DFT results

Task: estimate the RPBE ΔSCF on r2SCAN+rVV10 geometries result for a C atom (in CHOS; bonded to H, O and S) of reacted COS (turned into CHOS (with H from the slab, on Ru)) on Ru(0001), with a full layer of H in fcc hollows (coverage 0.99 per nm²) (remark: not checked against measurements; other products may be lower).
Answer: ΔBE(C 1s) vs. C bonded to O and S in COS(g), bare-surface work function added -4.26 eV

Task: estimate the HSE06 ΔSCF on r2SCAN+rVV10 geometries result for a C atom (in C12H14Hf; bonded to 3 C and Hf; one of 2 alike) of the adsorbed product of the step O-H* + O-Hf(MeCp)2(OMe)* → (O)2Hf(MeCp)2* + MeOH (earlier: Hf(MeCp)2Me(OMe) binds at O-H and loses Me as CH4) on amorphous SiO2 with 4.1 OH per nm² (coverage 0.69 per nm²) (remark: not checked against measurements; one small patch, and a learned potential made the glass; the surface is metastable, as it has a lower form; the product may have lower forms).
Answer: core-level C 1s binding-energy shift (relative to C bonded to 3 C and Hf in gaseous Hf(MeCp)2Me(OMe)) 0.36 eV

Task: estimate the RPBE ΔSCF on r2SCAN+rVV10 geometries result for a C atom (bonded to 2 F and C, and to Mo of the surface; one of 2 alike) of intact adsorbed hexafluorobutadiene on 0.5 ML O(3-fold hollow)/Mo(110)-(2×1) (coverage 0.89 per nm²) (remark: not checked against measurements; a bond of the surface opens).
Answer: chemical shift of the carbon 1s binding energy relative to C with 2 F and one C as neighbours in C4F6 vapour after adding the work function of the surface without adsorbate -3.25 eV

Task: estimate the PBEsol ΔSCF on r2SCAN+rVV10 geometries result for a C atom (bonded to O and Mo, and to O of the surface) of intact adsorbed Mo(CO)6 on hydroxylated monoclinic HfO2(-111), with 2.3 terminal OH and 2.3 bridging OH per nm² (coverage 0.76 per nm²) (remark: not checked against measurements; a bond of the surface opens; less sure, as electrons probably drifted into a level that the hole pulls down).
Answer: core-level C 1s binding-energy shift (relative to C bonded to O and Mo in gaseous hexacarbonylmolybdenum) -1.24 eV